compound; symmetry; case; method; work function [eV]
(101)-oriented tetragonal pentavanadium trisilicide surface; I4/mcm; -; r2SCAN meta-GGA; 4.30
(0001)-oriented trigonal Ta5Au6C4 surface; P-3m1; -; r2SCAN meta-GGA; 5.01
(01-13)-oriented trigonal LaZr2CN2 surface; P-3m1; -; r2SCAN meta-GGA; 2.10
(201)-oriented monoclinic In3Te2Se2 surface; C2/m; -; r2SCAN+rVV10; 4.45
CuAu3; I-43m; (110) surface; r2SCAN meta-GGA; 4.89
(10-12)-oriented hexagonal Ni2Sn surface; P63/mmc; spin-paired calculation; DFT (PBEsol); 4.43
(001)-oriented tetragonal Li8Sr surface; I4/mmm; -; r2SCAN meta-GGA; 2.77
(010)-oriented orthorhombic Pt3Si surface; Cmcm; -; r2SCAN meta-GGA; 5.52
(100)-oriented monoclinic La2BC surface; C2/m; -; DFT (PBEsol); 2.78
HfTi2Si6; Cmcm; (130) surface; r2SCAN meta-GGA; 4.35
(213)-oriented orthorhombic MgRh2IrGaGe surface; Pnma; -; r2SCAN meta-GGA; 4.64
(041)-oriented orthorhombic Ni2PdGa3 surface; Cmmm; spin-paired calculation; r2SCAN meta-GGA; 4.59
BaGa; Cmcm; (010) surface; r2SCAN+rVV10; 2.25
(201)-oriented monoclinic LiSrCu surface; C2/m; -; r2SCAN meta-GGA; 2.65
(10-12)-oriented hexagonal Sc3Ni7B2 surface; P63/mmc; spin-paired calculation; r2SCAN meta-GGA; 3.98
BaAuGe; P63/mmc; (10-13) surface; r2SCAN meta-GGA; 2.88
(331)-oriented cubic Ni20Al3B6 surface; Fm-3m; spin-paired calculation; r2SCAN meta-GGA; 4.68
(110)-oriented tetragonal TbZr2Ru3 surface; P4/mmm; -; r2SCAN meta-GGA; 3.89
(01-11)-oriented trigonal YTh2N2 surface; P-3m1; -; r2SCAN meta-GGA; 2.93
(100)-oriented tetragonal Ti2CO surface; I41/amd; -; r2SCAN meta-GGA; 2.74
(101)-oriented orthorhombic Sr2Zn3In5 surface; Ibam; -; r2SCAN meta-GGA; 3.77
(01-15)-oriented rhombohedral EuZr3C2N2 surface; R-3m; -; r2SCAN meta-GGA; 3.25
(113)-oriented orthorhombic Hf3NiPt2 surface; Cmcm; spin-paired calculation; r2SCAN meta-GGA; 4.13
(110)-oriented cubic ordered W0.75Mo0.25 surface; Fm-3m; -; r2SCAN meta-GGA; 4.79
(112)-oriented tetragonal V2WRe4Al surface; I4/mmm; -; r2SCAN meta-GGA; 4.27
(10-10)-oriented hexagonal BaSn3 surface; P63/mmc; -; r2SCAN+rVV10; 2.63
(170)-oriented orthorhombic VPtB3 surface; Cmcm; -; DFT (PBEsol); 5.16
Co2CrGe; Fm-3m; (331) surface; r2SCAN meta-GGA; 4.23
(010)-oriented monoclinic Ni5Si4 surface; P21/m; spin-paired calculation; r2SCAN meta-GGA; 4.65
FeB-type LaSi; Pnma; (211) surface; r2SCAN+rVV10; 2.93
(210)-oriented orthorhombic AuAl surface; Pnma; -; r2SCAN meta-GGA; 4.59
(100)-oriented triclinic KBaRh3PtBi4 surface; P-1; -; r2SCAN+rVV10; 3.70